{"compound": "Mg₆SeS₂Te₃", "space_group": "P31m", "system": "biaxially strained by +1% in the (0001) plane, cell otherwise fixed", "method": "HSE06", "calculated lowest direct band-gap energy E_dir [eV]": 2.447, "hole effective mass (harmonic mean over directions) [m₀]": 0.490, "strain-induced change in total energy [meV/atom]": 1.742, "mean in-plane stress (negative in compression) [GPa]": 0.982}
{"compound": "Cs₂RbTl₃I₆", "space_group": "C2/m", "system": "-3.6% (001) biaxial strain", "method": "PBE0", "calculated lowest direct band-gap energy E_dir [eV]": 4.616}
{"compound": "CdZn2STe2", "space_group": "C222", "system": "+2% biaxial strain in the (001) plane", "method": "r2SCAN+SOC", "calculated lowest direct band-gap energy E_dir [eV]": 0.415}
{"compound": "GeSi₂", "space_group": "P3̄m1", "system": "-2.4% (0001) biaxial strain", "method": "r2SCAN0", "calculated lowest direct band-gap energy E_dir [eV]": 2.478}
{"compound": "MoF6", "space_group": "Im-3m", "system": "at 6 GPa", "method": "r2SCAN", "calculated lowest direct band-gap energy E_dir [eV]": 4.805}
{"compound": "TiSn₃S₇Se", "space_group": "R3m", "method": "HSE06", "calculated lowest direct band-gap energy E_dir [eV]": 1.387}
{"compound": "C₆H₁₂N₂PdS₄", "space_group": "P1̄", "system": "at 1.5 gigapascals", "method": "DD-r2SCANH", "calculated lowest direct band-gap energy E_dir [eV]": 4.461}
{"compound": "MgPb₃S₃Se", "space_group": "R3m", "system": "+4.5% (0001) biaxial strain", "method": "AM05", "calculated lowest direct band-gap energy E_dir [eV]": 0.457}